First-principles data

gas-phase dissociation In(MeCp)Me → In(MeCp) + CH3; PBE0-D3(BJ)//ωB97X-D3(BJ) (remark: not checked against measurements); bond dissociation energy at 0 K 0.27 eV
the gas-phase dissociation InFI2 → InFI + I; B2GP-PLYP-D3(BJ)//ωB97X-D3(BJ) (remark: not checked against measurements); bond dissociation energy at 0 K 2.58 eV
gas-phase dissociation AlEt2Cl → AlEtCl + C2H5; B2GP-PLYP-D3(BJ)//ωB97X-D3(BJ) (remark: not checked against measurements); bond dissociation energy at 0 K 3.19 eV
the gas-phase dissociation POF3 → POF2 + F; r2SCAN-D4//ωB97X-D3(BJ) (remark: not checked against measurements); bond dissociation energy at 0 K 5.88 eV
GeCl3(NCO)(g) dissociating to GeCl3(g) and NCO(g); ωB97M-V//ωB97X-D3(BJ) (remark: not checked against measurements); bond dissociation energy at 0 K 3.85 eV
gas-phase reaction (CuBr)2 → 2 CuBr; B2GP-PLYP-D3(BJ)//ωB97X-D3(BJ) (remark: not checked against measurements); bond dissociation energy at 0 K 2.36 eV
gas-phase dissociation Ge(OH)(OtBu) → Ge(OH) + OtBu; ωB97M-V//ωB97X-D3(BJ) (remark: not checked against measurements); bond dissociation energy at 0 K 4.01 eV
the gas-phase dissociation guan → (CH3)2CHNC(N(CH3)2)NC(CH3)2 + H, parent molecule: the neutral radical of the N,N'-diisopropyl-2-dimethylamidoguanidinato ligand; r2SCAN-D4//ωB97X-D3(BJ) (remark: not checked against measurements); bond dissociation energy at 0 K 1.23 eV
the gas-phase dissociation NiPr2 → NiPr + iPr, parent molecule: diisopropylaminyl radical; CCSD(T)//ωB97X-D3(BJ) (remark: not checked against measurements); bond dissociation energy at 0 K 3.12 eV
gas-phase dissociation TaCl5(NMe3) → TaCl4(NMe3) + Cl; r2SCAN-D4//ωB97X-D3(BJ) (remark: not checked against measurements); bond dissociation energy at 0 K 3.68 eV
the gas-phase dissociation MoCl2(NCMe)2 → MoCl(NCMe)2 + Cl, NCMe: acetonitrile; PBE0-D3(BJ)//ωB97X-D3(BJ) (remark: not checked against measurements); bond dissociation energy at 0 K 4.54 eV
IO + O channel of gas-phase IO2 dissociation; CCSD(T)//ωB97X-D3(BJ) (remark: not checked against measurements); bond dissociation energy at 0 K 2.53 eV
gas-phase dissociation GeCl3(OtBu) → GeCl3 + OtBu; B2GP-PLYP-D3(BJ)//ωB97X-D3(BJ) (remark: not checked against measurements); bond dissociation energy at 0 K 3.82 eV
the gas-phase dissociation PtOCl → PtCl + O; r2SCAN-D4//ωB97X-D3(BJ) (remark: not checked against measurements; a ground state's spin is unsure); bond dissociation energy at 0 K 4.75 eV
gas-phase dissociation TeH(tBu) → TeH + tBu; CCSD(T)//ωB97X-D3(BJ) (remark: not checked against measurements); bond dissociation energy at 0 K 2.03 eV
Sn(NH2)3 + Cl channel of gas-phase SnCl(NH2)3 dissociation; B2GP-PLYP-D3(BJ)//ωB97X-D3(BJ) (remark: not checked against measurements); bond dissociation energy at 0 K 3.87 eV
the gas-phase dissociation LuH3 → LuH2 + H; ωB97M-V//ωB97X-D3(BJ) (remark: not checked against measurements); bond dissociation energy at 0 K 3.13 eV
the gas-phase dissociation HfCp2 → HfCp + Cp; PBE0-D3(BJ)//ωB97X-D3(BJ) (remark: not checked against measurements; a ground state's spin is unsure); bond dissociation energy at 0 K 4.64 eV
the gas-phase dissociation CF3CH2OH → CF3CH2 + OH, parent molecule: 2,2,2-trifluoroethanol; ωB97M-V//ωB97X-D3(BJ) (remark: not checked against measurements); bond dissociation energy at 0 K 4.03 eV
SiCl3 + SiCl3 dissociation channel of the isolated Si2Cl6 molecule; PBE0-D3(BJ)//ωB97X-D3(BJ) (remark: not checked against measurements); bond dissociation energy at 0 K 3.18 eV
CoCl2 + O channel of gas-phase CoOCl2 dissociation; ωB97M-V//ωB97X-D3(BJ) (remark: not checked against measurements; unsure, as CCSD(T) disagrees); bond dissociation energy at 0 K 1.29 eV
the gas-phase dissociation CF3CH2CHF2 → CHF2CH2CF2 + F, parent molecule: 1,1,1,3,3-pentafluoropropane; ωB97M-V//ωB97X-D3(BJ) (remark: not checked against measurements); bond dissociation energy at 0 K 5.43 eV
gas-phase dissociation SiEtCl → SiEt + Cl; PBE0-D3(BJ)//ωB97X-D3(BJ) (remark: not checked against measurements); bond dissociation energy at 0 K 4.49 eV
gas-phase dissociation Mo(iPrCp)2H2 → Mo(iPrCp)2H + H; r2SCAN-D4//ωB97X-D3(BJ) (remark: not checked against measurements); bond dissociation energy at 0 K 2.78 eV